Simulation summary

At the dielectric-dependent PBE0 level, amorphous Sc0.8Ta0.2O1.7 on Ge (remark: a learned potential made the glass; this method failed its lab check) shows a calculated dielectric film band gap (E_g) of 5.777 eV.
At the r²SCAN+rVV10 level, rhombohedral Al4C3(0001) grown on orthorhombic MgGeN2(010) shows a work per unit area to separate the interface into two free surfaces of 1.36 J/m^2, a shortest film–substrate distance of 1.93 Å and an interface dipole of -0.41 eV.
According to r²SCAN+rVV10, cubic NdSe(100) grown on trigonal Ni2In3(01-11) has a work per unit area to separate the interface into two free surfaces of 1.35 J/m^2, a shortest film–substrate distance of 2.67 Å and a contact potential of -1.58 eV.
At the a dielectric-dependent hybrid+SOC level, a KNbO3/Ba0.5Pb0.5Hf0.25Ti0.75O3 heterostructure, strained to KNbO3 (001) (remark: this method failed a lab check: barrier for electrons) shows an electron barrier from KNbO3 into Ba0.5Pb0.5Hf0.25Ti0.75O3 of 0.498 eV.
According to DFT-r2SCAN, the Ge(111)–PtPb4 interface has an interface energy per unit area of 0.46 J/m^2.
At the r²SCAN with HSE06 band edges level, the AlGaN2(0001)–Zn interface (remark: this method failed its lab check) shows a Schottky barrier height for electrons of 1.75 eV and a Schottky barrier height for holes of 2.43 eV.
At the r²SCAN+rVV10 level, cubic BaO(100) grown on hexagonal InN(10-10) shows a work per unit area to separate the interface into two free surfaces of 1.06 J/m^2, a shortest film–substrate distance of 2.18 Å and an interface dipole of -2.70 eV.
According to DFT-r2SCAN, a crystalline TaZrN2/amorphous ZrO2 stack, with 2 interfacial O atoms per nm² (remark: a learned potential made the glass) has a separated-electrode WF of 4.814 eV and a work of separation W_sep without relaxation of 4.392 J/m^2.
At the DFT-r2SCAN level, the CdS(000-1)–CaPb3 interface shows an interface energy per unit area of -1.20 J/m^2.
At the r²SCAN+rVV10 with HSE06 band edges level, Mo(110) on LiAlO2(100) (γ-LiAlO2 structure) shows a Schottky barrier height for electrons of 2.16 eV.
At the DFT-HSE06 level, tetragonal CuInSe2(101) on tetragonal CuAlSe2(101), lattice match 3 (remark: this method missed its lab check) shows a hole barrier from CuInSe2 into CuAlSe2 of 0.15 eV and an electron barrier from CuAlSe2 into CuInSe2 of -1.42 eV.
According to r²SCAN with HSE06 band edges, Pb on GaN(10-10) (remark: this method failed its lab check) has a Schottky barrier height for electrons of 1.12 eV and a Schottky barrier height for holes of 2.03 eV. In experiments on Pb on GaN, the Schottky barrier for electrons is 0.73 eV ((0001) face, laterally homogeneous, extrapolated to n=1, I/V).